crystal; symmetry; method; remark; result
Ba₂NI; R3̄m; r2SCAN+rVV10; -; atomic volume 31 Å³/atom
LuY₄Co₄Al₃; Pmc2₁; r2SCAN meta-GGA; -; atomic volume 19 Å³/atom
SrIr₂O₆; P3̄1m; HSE06 hybrid DFT; the magnetic order is undecided; total magnetic moment per atom 0.0 Bohr magnetons per atom
Ca₉In₁₀Si₁₂O₄₈; F222; r2SCAN meta-GGA; -; "G 63 GPa; modulus of elasticity in tension 164 GPa"